Simulation summary

amorphous Ge–Sb–Te (17 at.% Ge, 48 at.% Sb and 35 at.% Te) by r2SCAN+rVV10 (remark: a learned potential made the glass; this method failed its lab check; its conductivities tend to be low) -> Allen–Feldman κ at 600 K 0.159 W/mK
amorphous Ge–As–Te (27 at.% Ge, 18 at.% As and 55 at.% Te) by r2SCAN (remark: a learned potential made the glass) -> static dielectric constant 23.375
amorphous LaSiO (atomic ratio La:Si:O = 18.2:18.2:63.6), silicon-site boron by HSE06 (remark: this method failed its lab check; a learned potential made the glass) -> standard deviation of the (0/-1) trap level above E_V among sites 0.22 eV
amorphous Si0.587N0.413:H (37 at.% H, density 2.243 g/cm³) by r2SCAN+rVV10 (remark: a learned potential made the glass) -> Young's modulus 96.330 GPa, average bond length 1.844 Å, E_form -0.466 eV atom⁻¹, pressure 3.806 GPa